First-principles data

With r2SCAN meta-GGA, we obtain for zinc metagermanate (R32) a density of 6.324 g/cm³, a mean distance to the nearest neighbour of 1.920 Å, a lattice constant a of 5.043 Å, a lattice constant c of 13.31 Å and a mean distance from the Ge site to its 6 nearest neighbours of 1.917 Å.
With DFT (PBEsol), we obtain for Fe4IrGa5 (P4/mmm) a density of 10.53 g/cm³, a mean distance to the nearest neighbour of 2.488 Å, a lattice constant a of 2.898 Å, a lattice constant c of 14.35 Å and a mean distance from the Ga site to its first shell of neighbours of 2.650 Å.
With r2SCAN meta-GGA, we obtain for Pb2LiCuS2F2 (P-4m2) a density of 7.075 g/cm³, a mean distance to the nearest neighbour of 2.460 Å, a lattice constant a of 3.972 Å, a lattice constant c of 8.731 Å and a mean distance from the Li site to its 8 nearest neighbours of 2.607 Å.
Calculations on SbIn3Te6 (P2_1/m) with r2SCAN meta-GGA yield a density of 5.703 g/cm³, a mean distance to the nearest neighbour of 2.819 Å, a lattice constant a of 12.04 Å, a lattice constant b of 4.360 Å, a lattice constant c of 14.61 Å and a β of the conventional cell of 110.8 °.
Calculations on ZrGe2SSe5 (Cm) with HSE06+D3 yield a density of 4.989 g/cm³, a mean distance to the nearest neighbour of 2.493 Å, a lattice constant a of 6.308 Å, a lattice constant b of 10.98 Å, a lattice constant c of 6.379 Å and a β of the conventional cell of 92.17 °.
Calculations on Rb4ZnCdGeSn (Cm) (Cm order with 50% unlike pairs) with r2SCAN meta-GGA yield a density of 3.839 g/cm³, a mean distance to the nearest neighbour of 3.136 Å, a lattice constant a of 15.71 Å, a lattice constant b of 11.19 Å, a lattice constant c of 10.55 Å and a β of the conventional cell of 95.63 °.
Calculations on WRu8 (I4/mmm) with DFT (PBEsol) yield a density of 13.42 g/cm³, a mean distance to the nearest neighbour of 2.661 Å, a lattice constant a of 8.053 Å, a lattice constant c of 3.786 Å and a mean distance from the Ru site to its 12 nearest neighbours of 2.680 Å.
Calculations on CoIrAg14 (Cmmm) with DFT (PBEsol) yield a density of 11.34 g/cm³, a mean distance to the nearest neighbour of 2.797 Å, a lattice constant a of 5.730 Å, a lattice constant b of 15.71 Å, a lattice constant c of 5.731 Å and a mean distance from the Ir site to its 12 nearest neighbours of 2.817 Å.
Calculations on HgSiS (P3m1) with r²SCAN+rVV10 yield a density of 6.220 g/cm³, a mean distance to the nearest neighbour of 2.631 Å, a lattice constant a of 3.286 Å and a mean distance from the Si site to its 3 nearest neighbours of 2.304 Å.
With r2SCAN meta-GGA, we obtain for LaTiAl2O6 (P4/mmm) a density of 5.560 g/cm³, a mean distance to the nearest neighbour of 1.975 Å, a lattice constant a of 3.709 Å, a lattice constant c of 7.309 Å and a mean distance from the Ti site to its 12 nearest neighbours of 2.563 Å.
Calculations on MnGe3Te4 (R-3m) with r2SCAN meta-GGA yield a density of 6.203 g/cm³, a mean distance to the nearest neighbour of 2.953 Å, a lattice constant a of 4.204 Å, a lattice constant c of 41.10 Å and a mean distance from the Mn site to its 6 nearest neighbours of 2.926 Å.
With r2SCAN meta-GGA, we obtain for WRhNi2 (P4/mmm) a density of 13.38 g/cm³, a mean distance to the nearest neighbour of 2.608 Å, a lattice constant a of 3.688 Å, a lattice constant c of 3.687 Å and a mean distance from the W site to its 12 nearest neighbours of 2.608 Å.
Calculations on Mo2AlN (P63/mmc) with DFT (PBEsol) yield a density of 7.710 g/cm³, a mean distance to the nearest neighbour of 2.294 Å, a lattice constant a of 2.832 Å, a lattice constant c of 14.44 Å and a mean distance from the Al site to its 12 nearest neighbours of 2.802 Å.
Calculations on V2FePt9 (P4/mmm) with r2SCAN meta-GGA yield a density of 17.95 g/cm³, a mean distance to the nearest neighbour of 2.738 Å, a lattice constant a of 3.888 Å, a lattice constant c of 11.71 Å and a mean distance from the V site to its 12 nearest neighbours of 2.751 Å.
With r2SCAN meta-GGA, we obtain for Sc3N (R-3c) a density of 3.391 g/cm³, a mean distance to the nearest neighbour of 2.252 Å, a lattice constant a of 5.668 Å, a lattice constant c of 15.72 Å and a mean distance from the N site to its 6 nearest neighbours of 2.252 Å.
With r2SCAN meta-GGA, we obtain for BaCu2Sn2 (P4/nmm) a density of 7.072 g/cm³, a mean distance to the nearest neighbour of 2.858 Å, a lattice constant a of 4.654 Å, a lattice constant c of 10.88 Å and a mean distance from the Sn site to its first shell of neighbours of 2.699 Å.